Relaxed structures from a DFT study of the ligand transfer F* + B(CH3)3 → CH3* + BF(CH3)2, which hands CH3 to the added Al atom (originally bonded to 5 F) on α-AlF3(01-12) with one added AlF3 unit

They can include metastable forms and reference structures, such as a clean host or a free molecule. Learned potentials proposed many of the starting structures, and made any amorphous part.

A slab (Al49BC3F147H9), relaxed in r2SCAN+rVV10 with the first 56 atoms held:
209
Lattice="13.872 0 0 0.5614 13.8607 0 0 0 30" pbc="T T F"
F 6.68 0.451 6
F 13.616 0.451 6.001
F 3.353 3.916 6
F 10.285 3.914 6.001
F 6.958 7.379 6.001
F 13.898 7.383 6
F 3.633 10.847 6
F 10.57 10.849 6
F 1.965 0.369 7.363
F 8.901 0.369 7.363
F 3.991 1.794 7.396
F 10.927 1.794 7.397
F 5.574 3.834 7.363
F 12.509 3.834 7.362
F 0.663 5.26 7.395
F 7.6 5.259 7.396
F 2.246 7.3 7.363
F 9.181 7.299 7.362
F 4.272 8.725 7.396
F 11.207 8.725 7.395
F 5.854 10.765 7.363
F 12.791 10.765 7.363
F 0.944 12.19 7.396
F 7.88 12.19 7.396
Al 0.153 0.141 7.579
Al 7.089 0.141 7.579
Al 3.762 3.606 7.579
Al 10.697 3.606 7.58
Al 0.434 7.072 7.579
Al 7.37 7.071 7.579
Al 4.042 10.536 7.579
Al 10.978 10.537 7.579
Al 3.605 0.18 7.966
Al 10.541 0.18 7.967
Al 0.277 3.646 7.966
Al 7.214 3.645 7.967
Al 3.886 7.111 7.966
Al 10.822 7.111 7.965
Al 0.559 10.576 7.966
Al 7.494 10.576 7.966
F 6.93 1.913 8.076
F 13.866 1.913 8.076
F 2.002 3.298 8.083
F 8.938 3.297 8.086
F 3.603 5.378 8.076
F 10.539 5.378 8.075
F 5.611 6.763 8.085
F 12.546 6.763 8.082
F 7.211 8.843 8.075
F 14.147 8.843 8.077
F 2.283 10.227 8.084
F 9.219 10.228 8.083
F 3.883 12.308 8.076
F 10.819 12.308 8.077
F 5.891 13.693 8.084
F 12.827 13.693 8.084
F 11.036 3.354 9.427
F 0.812 6.844 9.405
F 7.743 6.801 9.425
F 4.401 10.262 9.443
F 11.351 10.275 9.426
F 8.044 13.735 9.423
F 4.09 3.343 9.456
F 1.081 13.786 9.461
F 3.293 0.611 9.605
F 10.25 0.607 9.623
F 13.884 4.013 9.612
F 6.952 4.062 9.625
F 3.559 7.526 9.612
F 10.497 7.539 9.611
F 7.185 10.996 9.616
F 14.133 10.956 9.625
F 5.476 0.587 10.844
F 12.406 0.62 10.938
F 7.652 2.008 10.91
F 4.262 5.457 10.873
F 11.198 5.494 10.894
F 5.722 7.509 10.866
F 12.652 7.59 10.888
F 7.879 8.937 10.892
F 9.344 11.006 10.884
F 4.564 12.378 10.861
F 11.502 12.419 10.889
F 9.073 4.091 10.987
F 0.947 8.934 10.964
F 2.409 10.968 10.951
Al 7.223 0.272 11.142
F 0.684 2.023 11.099
F 2.122 4.052 11.082
Al 0.531 7.214 11.127
Al 7.468 7.197 11.141
Al 11.093 10.682 11.144
Al 0.282 0.253 11.223
Al 3.904 3.717 11.21
Al 10.811 3.745 11.158
Al 4.164 10.648 11.188
Al 3.76 0.249 11.306
Al 0.369 3.776 11.35
Al 4.006 7.181 11.337
Al 10.938 7.229 11.344
Al 10.69 0.289 11.367
Al 7.357 3.734 11.385
F 13.938 5.542 11.431
Al 0.684 10.665 11.38
Al 7.633 10.67 11.352
F 12.506 3.373 11.512
F 3.513 2.001 11.639
F 10.402 2.049 11.633
F 5.635 3.349 11.558
F 7.08 5.498 11.627
F 2.246 6.854 11.592
F 9.185 6.886 11.611
F 3.771 8.94 11.624
F 10.671 8.989 11.614
F 5.891 10.327 11.614
F 12.796 10.334 11.614
F 7.384 12.435 11.621
F 14.294 12.403 11.576
F 2.583 13.768 11.59
F 9.496 13.802 11.621
F 6.892 0.736 12.888
F 3.842 4.181 12.943
F 10.691 4.211 12.944
F 14.096 7.485 12.926
F 7.133 7.65 12.881
F 3.915 11.086 12.943
F 10.808 11.16 12.889
F 13.883 0.489 12.976
F 4.393 6.886 13.049
F 4.794 13.757 12.99
F 11.074 0.015 13.087
F 7.688 3.484 13.132
F 0.375 3.933 13.113
F 11.314 6.963 13.062
F 0.996 10.417 13.116
F 8.043 10.398 13.072
F 2.194 0.641 14.242
F 4.325 2.038 14.308
F 9.062 0.652 14.398
F 11.238 2.174 14.397
F 2.334 7.479 14.36
F 9.272 7.598 14.372
F 4.532 8.995 14.356
F 11.458 9.097 14.382
F 6.029 11.031 14.389
F 8.163 12.542 14.429
Al 7.326 0.415 14.531
F 2.218 3.42 14.483
F 7.845 5.603 14.49
Al 7.534 7.335 14.533
Al 11.186 10.836 14.546
Al 10.918 3.889 14.632
Al 0.602 7.31 14.603
F 12.93 11.039 14.569
F 1.265 12.504 14.603
Al 3.915 0.331 14.719
Al 0.439 0.391 14.73
F 13.921 2.129 14.676
Al 3.974 3.778 14.699
F 5.724 4.054 14.657
Al 4.292 10.741 14.651
Al 10.841 0.42 14.912
Al 0.528 3.8 14.902
Al 4.107 7.266 14.854
Al 11.018 7.371 14.881
Al 7.771 10.787 14.9
Al 7.485 3.847 15.008
F 0.869 5.584 15.03
F 2.605 10.398 15.018
Al 0.835 10.77 14.98
F 5.675 0.068 15.12
F 9.292 3.524 15.12
F 12.62 4.131 15.143
F 3.745 5.499 15.104
F 10.686 5.577 15.097
F 5.907 6.991 15.113
F 12.807 7.029 15.095
F 7.414 8.986 15.134
F 9.563 10.482 15.107
F 4.118 12.47 15.106
F 11.036 12.483 15.144
F 12.605 0.082 15.164
F 7.191 2.028 15.199
F 0.5 8.948 15.164
H 5.176 10.019 16.311
F 1.07 0.818 16.406
F 3.504 0.834 16.383
F 3.587 3.257 16.412
F 3.767 7.712 16.442
F 10.502 0.888 16.475
F 10.723 7.801 16.462
F 7.505 11.195 16.495
F 1.04 3.367 16.578
F 7.34 4.247 16.615
F 0.644 11.049 16.611
Al 2.298 2.066 16.98
H 3.583 10.718 16.99
C 4.597 10.37 17.184
H 6.724 8.526 17.639
H 5.193 11.193 17.585
B 4.608 9.108 18.168
H 5.775 7.241 18.432
C 5.944 8.319 18.375
F 2.34 2.023 18.607
H 2.423 9.097 18.628
C 3.382 8.898 19.112
H 6.357 8.602 19.351
H 3.354 7.913 19.582
H 3.462 9.631 19.927

A slab (Al49BC3F147H9), relaxed in r2SCAN+rVV10 with the first 56 atoms held:
209
Lattice="13.872 0 0 0.5614 13.8607 0 0 0 30" pbc="T T F"
F 6.68 0.451 6
F 13.616 0.451 6.001
F 3.353 3.916 6
F 10.285 3.914 6.001
F 6.958 7.379 6.001
F 13.898 7.383 6
F 3.633 10.847 6
F 10.57 10.849 6
F 1.965 0.369 7.363
F 8.901 0.369 7.363
F 3.991 1.794 7.396
F 10.927 1.794 7.397
F 5.574 3.834 7.363
F 12.509 3.834 7.362
F 0.663 5.26 7.395
F 7.6 5.259 7.396
F 2.246 7.3 7.363
F 9.181 7.299 7.362
F 4.272 8.725 7.396
F 11.207 8.725 7.395
F 5.854 10.765 7.363
F 12.791 10.765 7.363
F 0.944 12.19 7.396
F 7.88 12.19 7.396
Al 0.153 0.141 7.579
Al 7.089 0.141 7.579
Al 3.762 3.606 7.579
Al 10.697 3.606 7.58
Al 0.434 7.072 7.579
Al 7.37 7.071 7.579
Al 4.042 10.536 7.579
Al 10.978 10.537 7.579
Al 3.605 0.18 7.966
Al 10.541 0.18 7.967
Al 0.277 3.646 7.966
Al 7.214 3.645 7.967
Al 3.886 7.111 7.966
Al 10.822 7.111 7.965
Al 0.559 10.576 7.966
Al 7.494 10.576 7.966
F 6.93 1.913 8.076
F 13.866 1.913 8.076
F 2.002 3.298 8.083
F 8.938 3.297 8.086
F 3.603 5.378 8.076
F 10.539 5.378 8.075
F 5.611 6.763 8.085
F 12.546 6.763 8.082
F 7.211 8.843 8.075
F 14.147 8.843 8.077
F 2.283 10.227 8.084
F 9.219 10.228 8.083
F 3.883 12.308 8.076
F 10.819 12.308 8.077
F 5.891 13.693 8.084
F 12.827 13.693 8.084
F 11.03 3.353 9.422
F 7.744 6.805 9.427
F 0.798 6.851 9.438
F 4.421 10.25 9.416
F 11.349 10.276 9.431
F 8.042 13.736 9.425
F 1.08 13.77 9.45
F 4.101 3.345 9.453
F 3.293 0.621 9.603
F 10.249 0.603 9.624
F 13.872 4.048 9.598
F 6.949 4.063 9.625
F 3.568 7.528 9.615
F 10.518 7.536 9.618
F 14.113 10.943 9.623
F 7.18 10.995 9.618
F 5.476 0.592 10.849
F 4.566 12.386 10.832
F 12.404 0.617 10.942
F 7.648 2.01 10.911
F 4.276 5.464 10.883
F 11.202 5.493 10.902
F 5.727 7.519 10.877
F 12.665 7.578 10.939
F 7.871 8.943 10.898
F 2.406 10.97 10.871
F 9.337 11 10.89
F 11.498 12.416 10.895
F 0.687 2.008 11.018
F 2.128 4.045 11.039
F 9.072 4.092 10.98
F 0.947 8.93 11.007
Al 7.223 0.274 11.144
Al 7.475 7.2 11.145
Al 4.155 10.655 11.13
Al 0.284 0.254 11.21
Al 3.904 3.723 11.206
Al 10.81 3.743 11.153
Al 0.541 7.2 11.192
Al 11.092 10.68 11.151
Al 3.76 0.256 11.303
Al 0.374 3.756 11.313
Al 4.012 7.188 11.345
Al 10.688 0.287 11.37
Al 7.357 3.737 11.383
Al 10.949 7.226 11.361
Al 0.689 10.669 11.367
Al 7.625 10.674 11.356
F 12.504 3.362 11.482
F 13.96 5.515 11.485
F 3.514 2.004 11.642
F 10.397 2.047 11.632
F 5.633 3.356 11.566
F 7.083 5.502 11.627
F 2.267 6.85 11.606
F 9.192 6.89 11.614
F 3.771 8.958 11.614
F 10.678 8.988 11.621
F 5.871 10.348 11.616
F 12.802 10.345 11.635
F 7.379 12.438 11.62
F 14.297 12.409 11.561
F 2.586 13.765 11.584
F 9.493 13.802 11.622
F 6.893 0.733 12.892
F 3.82 4.191 12.939
F 10.689 4.205 12.937
F 7.153 7.654 12.886
F 3.845 11.126 12.875
F 10.775 11.154 12.89
F 0.032 0.508 12.969
F 14.152 7.449 12.993
F 4.788 13.746 12.992
F 11.065 0.009 13.092
F 7.693 3.486 13.127
F 0.411 3.749 13.055
F 4.395 6.932 13.067
F 11.319 6.973 13.085
F 7.998 10.402 13.085
F 1.096 10.499 13.09
F 2.199 0.642 14.244
F 4.348 2.041 14.301
F 9.057 0.635 14.421
F 11.231 2.166 14.395
F 2.368 7.535 14.444
F 9.291 7.606 14.394
F 4.521 9.044 14.419
F 11.472 9.11 14.441
F 5.978 11.015 14.438
F 12.926 11.107 14.442
F 8.135 12.534 14.433
Al 7.32 0.411 14.537
F 2.233 3.351 14.483
F 7.864 5.604 14.489
Al 7.557 7.337 14.536
Al 4.238 10.78 14.522
Al 11.185 10.847 14.542
Al 10.917 3.886 14.625
F 5.725 4.071 14.635
F 1.297 12.52 14.619
Al 3.918 0.342 14.724
Al 0.441 0.395 14.735
F 13.88 2.106 14.722
Al 3.977 3.781 14.691
Al 0.636 7.309 14.731
Al 0.531 3.767 14.843
F 0.871 5.515 14.768
Al 10.844 0.414 14.92
Al 4.129 7.277 14.886
Al 11.041 7.365 14.909
Al 0.814 10.802 14.936
Al 7.752 10.78 14.925
Al 7.485 3.849 14.999
F 0.44 9.034 14.972
F 5.668 0.068 15.126
F 9.291 3.52 15.116
F 12.628 4.134 15.086
F 3.734 5.505 15.103
F 10.688 5.568 15.105
F 5.925 6.987 15.094
F 12.818 7.019 15.143
F 7.419 8.981 15.149
F 2.635 10.453 15.138
F 9.551 10.494 15.107
F 4.124 12.462 15.118
F 12.608 0.055 15.153
F 7.184 2.031 15.189
F 11.031 12.481 15.169
F 1.081 0.833 16.412
F 3.505 0.857 16.38
F 3.603 3.279 16.409
F 10.525 0.894 16.483
F 1.044 3.408 16.545
F 3.891 7.708 16.495
F 10.734 7.769 16.495
F 7.449 11.201 16.506
F 7.327 4.242 16.606
H 1.658 6.473 16.554
F 0.512 11.024 16.56
H 0.765 8.074 16.862
Al 2.297 2.1 16.967
C 1.187 7.151 17.271
H 0.38 6.59 17.75
H 2.264 9.728 18.049
B 2.378 7.502 18.289
H 3.143 5.386 18.361
F 2.329 2.083 18.594
C 2.558 8.972 18.78
C 3.116 6.299 18.963
H 3.564 9.185 19.147
H 4.133 6.543 19.271
H 1.883 9.115 19.636
H 2.572 6.041 19.882

A slab (Al49BC3F147H9), relaxed in r2SCAN+rVV10 with the first 56 atoms held:
209
Lattice="13.872 0 0 0.5614 13.8607 0 0 0 30" pbc="T T F"
F 6.68 0.451 6
F 13.616 0.451 6.001
F 3.353 3.916 6
F 10.285 3.914 6.001
F 6.958 7.379 6.001
F 13.898 7.383 6
F 3.633 10.847 6
F 10.57 10.849 6
F 1.965 0.369 7.363
F 8.901 0.369 7.363
F 3.991 1.794 7.396
F 10.927 1.794 7.397
F 5.574 3.834 7.363
F 12.509 3.834 7.362
F 0.663 5.26 7.395
F 7.6 5.259 7.396
F 2.246 7.3 7.363
F 9.181 7.299 7.362
F 4.272 8.725 7.396
F 11.207 8.725 7.395
F 5.854 10.765 7.363
F 12.791 10.765 7.363
F 0.944 12.19 7.396
F 7.88 12.19 7.396
Al 0.153 0.141 7.579
Al 7.089 0.141 7.579
Al 3.762 3.606 7.579
Al 10.697 3.606 7.58
Al 0.434 7.072 7.579
Al 7.37 7.071 7.579
Al 4.042 10.536 7.579
Al 10.978 10.537 7.579
Al 3.605 0.18 7.966
Al 10.541 0.18 7.967
Al 0.277 3.646 7.966
Al 7.214 3.645 7.967
Al 3.886 7.111 7.966
Al 10.822 7.111 7.965
Al 0.559 10.576 7.966
Al 7.494 10.576 7.966
F 6.93 1.913 8.076
F 13.866 1.913 8.076
F 2.002 3.298 8.083
F 8.938 3.297 8.086
F 3.603 5.378 8.076
F 10.539 5.378 8.075
F 5.611 6.763 8.085
F 12.546 6.763 8.082
F 7.211 8.843 8.075
F 14.147 8.843 8.077
F 2.283 10.227 8.084
F 9.219 10.228 8.083
F 3.883 12.308 8.076
F 10.819 12.308 8.077
F 5.891 13.693 8.084
F 12.827 13.693 8.084
F 11.032 3.353 9.424
F 7.744 6.805 9.426
F 0.798 6.856 9.436
F 4.42 10.249 9.417
F 11.349 10.277 9.431
F 8.042 13.735 9.424
F 4.099 3.344 9.453
F 1.081 13.775 9.452
F 3.292 0.62 9.603
F 10.25 0.603 9.624
F 13.873 4.035 9.601
F 6.949 4.063 9.625
F 3.566 7.528 9.614
F 10.515 7.538 9.616
F 14.113 10.939 9.624
F 7.179 10.996 9.617
F 5.475 0.59 10.848
F 4.564 12.384 10.831
F 12.405 0.618 10.943
F 7.648 2.01 10.91
F 4.275 5.462 10.88
F 11.2 5.493 10.899
F 5.726 7.519 10.871
F 12.662 7.583 10.939
F 7.869 8.944 10.898
F 2.405 10.967 10.875
F 9.336 11.002 10.89
F 11.498 12.417 10.896
F 0.687 2.01 11.042
F 2.127 4.045 11.045
F 9.072 4.092 10.983
F 0.946 8.93 11.014
Al 7.222 0.275 11.143
Al 7.472 7.2 11.143
Al 4.153 10.653 11.13
Al 0.283 0.253 11.213
Al 3.904 3.722 11.206
Al 10.811 3.744 11.155
Al 0.539 7.201 11.192
Al 11.091 10.682 11.151
Al 3.759 0.254 11.302
Al 0.373 3.76 11.321
Al 4.011 7.186 11.342
Al 10.688 0.288 11.37
Al 7.356 3.737 11.384
Al 10.945 7.228 11.356
Al 0.687 10.668 11.372
Al 7.624 10.675 11.356
F 12.505 3.363 11.492
F 13.952 5.518 11.467
F 3.514 2.002 11.642
F 10.398 2.048 11.633
F 5.633 3.354 11.565
F 7.081 5.502 11.627
F 2.266 6.847 11.603
F 9.188 6.89 11.609
F 3.771 8.956 11.614
F 10.674 8.99 11.619
F 5.87 10.348 11.617
F 12.8 10.346 11.637
F 7.378 12.439 11.621
F 14.296 12.408 11.559
F 2.585 13.764 11.585
F 9.493 13.803 11.623
F 6.891 0.735 12.891
F 3.822 4.186 12.939
F 10.69 4.206 12.938
F 7.148 7.655 12.885
F 3.843 11.126 12.874
F 10.777 11.156 12.891
F 0.028 0.496 12.973
F 14.147 7.435 12.995
F 4.788 13.743 12.991
F 11.067 0.01 13.092
F 7.69 3.484 13.128
F 0.41 3.798 13.069
F 4.409 6.925 13.06
F 11.3 6.971 13.078
F 7.998 10.401 13.085
F 1.09 10.497 13.098
F 2.199 0.636 14.244
F 4.346 2.037 14.302
F 9.057 0.637 14.417
F 11.234 2.168 14.396
F 2.367 7.524 14.389
F 9.282 7.606 14.402
F 4.522 9.041 14.412
F 11.462 9.109 14.433
F 5.978 11.015 14.435
F 8.136 12.535 14.429
Al 7.32 0.412 14.536
F 2.232 3.349 14.487
F 7.855 5.605 14.485
Al 7.546 7.338 14.537
Al 4.239 10.776 14.519
Al 11.183 10.846 14.543
F 12.925 11.097 14.462
Al 10.918 3.886 14.626
F 5.724 4.065 14.642
F 1.291 12.516 14.632
Al 3.918 0.338 14.723
Al 0.439 0.394 14.736
F 13.89 2.111 14.708
Al 3.976 3.778 14.692
Al 0.631 7.305 14.737
Al 10.843 0.416 14.919
Al 0.535 3.775 14.857
F 0.895 5.521 14.851
Al 4.121 7.273 14.874
Al 11.032 7.363 14.9
Al 7.751 10.782 14.922
Al 7.486 3.849 15
F 0.45 9.027 14.996
Al 0.816 10.795 14.951
F 5.669 0.066 15.126
F 9.29 3.517 15.113
F 12.628 4.135 15.098
F 3.737 5.5 15.097
F 10.68 5.566 15.105
F 5.918 6.992 15.104
F 12.801 7.007 15.099
F 7.413 8.984 15.149
F 2.638 10.45 15.142
F 9.549 10.496 15.11
F 4.125 12.458 15.118
F 12.607 0.062 15.158
F 7.185 2.03 15.194
F 11.031 12.482 15.166
F 1.078 0.831 16.411
F 3.505 0.85 16.381
F 3.603 3.273 16.411
F 10.518 0.894 16.483
H 1.708 7.359 16.502
F 3.835 7.703 16.473
F 10.748 7.766 16.493
F 7.448 11.208 16.502
F 1.042 3.394 16.556
F 7.335 4.248 16.606
F 0.523 11.02 16.578
Al 2.3 2.092 16.969
H 0.462 6.243 17.219
H 14.057 8.036 17.244
C 0.917 7.231 17.264
H 2.699 5.255 18.255
H 1.991 9.599 18.406
B 1.974 7.369 18.463
F 2.334 2.072 18.597
C 2.688 6.081 18.97
C 2.167 8.774 19.1
H 3.706 6.265 19.314
H 3.125 8.909 19.603
H 2.134 5.717 19.847
H 1.391 8.879 19.873

A slab (Al49CF146H3), relaxed in r2SCAN+rVV10 with the first 56 atoms held:
199
Lattice="13.872 0 0 0.5614 13.8607 0 0 0 30" pbc="T T F"
F 6.68 0.451 6
F 13.616 0.451 6.001
F 3.353 3.916 6
F 10.285 3.914 6.001
F 6.958 7.379 6.001
F 13.898 7.383 6
F 3.633 10.847 6
F 10.57 10.849 6
F 1.965 0.369 7.363
F 8.901 0.369 7.363
F 3.991 1.794 7.396
F 10.927 1.794 7.397
F 5.574 3.834 7.363
F 12.509 3.834 7.362
F 0.663 5.26 7.395
F 7.6 5.259 7.396
F 2.246 7.3 7.363
F 9.181 7.299 7.362
F 4.272 8.725 7.396
F 11.207 8.725 7.395
F 5.854 10.765 7.363
F 12.791 10.765 7.363
F 0.944 12.19 7.396
F 7.88 12.19 7.396
Al 0.153 0.141 7.579
Al 7.089 0.141 7.579
Al 3.762 3.606 7.579
Al 10.697 3.606 7.58
Al 0.434 7.072 7.579
Al 7.37 7.071 7.579
Al 4.042 10.536 7.579
Al 10.978 10.537 7.579
Al 3.605 0.18 7.966
Al 10.541 0.18 7.967
Al 0.277 3.646 7.966
Al 7.214 3.645 7.967
Al 3.886 7.111 7.966
Al 10.822 7.111 7.965
Al 0.559 10.576 7.966
Al 7.494 10.576 7.966
F 6.93 1.913 8.076
F 13.866 1.913 8.076
F 2.002 3.298 8.083
F 8.938 3.297 8.086
F 3.603 5.378 8.076
F 10.539 5.378 8.075
F 5.611 6.763 8.085
F 12.546 6.763 8.082
F 7.211 8.843 8.075
F 14.147 8.843 8.077
F 2.283 10.227 8.084
F 9.219 10.228 8.083
F 3.883 12.308 8.076
F 10.819 12.308 8.077
F 5.891 13.693 8.084
F 12.827 13.693 8.084
F 11.081 3.34 9.42
F 0.809 6.807 9.425
F 7.75 6.807 9.422
F 4.419 10.262 9.42
F 11.356 10.272 9.424
F 1.091 13.732 9.421
F 8.03 13.731 9.423
F 4.121 3.354 9.457
F 3.281 0.611 9.605
F 10.232 0.602 9.617
F 6.907 4.068 9.614
F 13.855 4.072 9.617
F 3.575 7.521 9.619
F 10.511 7.536 9.614
F 7.18 10.998 9.615
F 14.117 11.001 9.616
F 4.552 12.402 10.849
F 5.458 0.586 10.875
F 12.396 0.599 10.888
F 0.671 2.014 10.879
F 7.616 2.008 10.877
F 2.137 4.06 10.942
F 9.074 4.068 10.863
F 4.276 5.474 10.933
F 11.215 5.485 10.883
F 5.737 7.528 10.874
F 12.673 7.534 10.881
F 0.945 8.949 10.883
F 7.884 8.948 10.883
F 2.408 10.994 10.882
F 9.346 10.995 10.879
F 11.496 12.413 10.885
Al 0.274 0.277 11.135
Al 7.214 0.275 11.141
Al 10.819 3.744 11.138
Al 0.552 7.207 11.143
Al 7.487 7.205 11.14
Al 4.16 10.667 11.136
Al 11.097 10.674 11.141
Al 3.891 3.734 11.217
Al 3.74 0.269 11.314
Al 7.362 3.742 11.347
Al 10.68 0.282 11.354
Al 0.417 3.747 11.357
Al 4.024 7.206 11.359
Al 10.96 7.212 11.352
Al 0.694 10.675 11.351
Al 7.632 10.675 11.351
F 3.498 2.012 11.625
F 10.428 2.044 11.613
F 5.622 3.395 11.607
F 12.533 3.418 11.598
F 7.106 5.507 11.61
F 14.031 5.512 11.616
F 2.267 6.893 11.616
F 9.207 6.89 11.611
F 3.771 8.977 11.611
F 10.709 8.977 11.614
F 5.876 10.355 11.613
F 12.814 10.354 11.615
F 7.382 12.437 11.612
F 14.317 12.44 11.615
F 2.552 13.805 11.602
F 9.491 13.81 11.615
F 6.906 0.723 12.881
F 13.866 0.744 12.878
F 10.526 4.207 12.878
F 7.182 7.679 12.872
F 14.115 7.676 12.881
F 3.856 11.149 12.878
F 10.789 11.14 12.879
F 7.802 3.472 13.046
F 3.635 4.137 12.964
F 4.672 13.776 13.03
F 11.069 0.01 13.074
F 0.755 3.468 13.076
F 11.348 6.945 13.072
F 4.422 6.971 13.072
F 1.083 10.4 13.072
F 8.022 10.417 13.074
F 4.258 2.051 14.298
F 5.774 4.107 14.314
F 9.06 0.641 14.435
F 11.202 2.142 14.413
F 0.928 5.613 14.433
F 7.899 5.621 14.386
F 2.394 7.584 14.418
F 9.335 7.585 14.424
F 4.555 9.082 14.419
F 11.48 9.081 14.411
F 12.941 11.032 14.431
F 6.004 11.056 14.41
F 1.222 12.536 14.384
F 8.162 12.548 14.44
Al 0.36 0.405 14.527
Al 7.32 0.427 14.54
F 2.128 0.603 14.528
Al 10.914 3.883 14.534
F 12.657 4.098 14.472
Al 0.657 7.35 14.529
Al 7.592 7.349 14.521
Al 4.269 10.808 14.524
Al 11.195 10.814 14.529
Al 4.052 3.831 14.702
Al 3.911 0.365 14.79
Al 10.818 0.401 14.918
Al 0.564 3.858 14.915
Al 7.486 3.88 14.882
Al 4.163 7.318 14.911
Al 11.097 7.334 14.914
Al 0.834 10.793 14.908
Al 7.77 10.797 14.917
F 2.324 3.508 15.032
F 5.669 0.069 15.064
F 12.615 0.067 15.092
F 0.235 2.039 15.137
F 7.172 2.08 15.08
F 9.291 3.559 15.103
F 10.784 5.537 15.127
F 3.841 5.554 15.093
F 5.972 7.022 15.1
F 12.898 7.034 15.1
F 0.528 9.001 15.141
F 7.456 9.001 15.12
F 2.642 10.505 15.097
F 9.568 10.491 15.107
F 11.067 12.459 15.132
F 4.145 12.472 15.168
F 4.446 3.389 16.408
F 10.559 0.815 16.505
F 3.7 0.87 16.485
F 0.312 4.241 16.516
F 7.194 4.311 16.462
F 3.881 7.764 16.489
F 10.816 7.756 16.497
F 0.572 11.248 16.486
F 7.45 11.202 16.497
F 6.081 1.445 17.492
Al 4.547 2.056 17.579
H 2.555 2.841 18.913
C 3.524 2.398 19.158
H 3.335 1.484 19.726
H 4.037 3.092 19.827
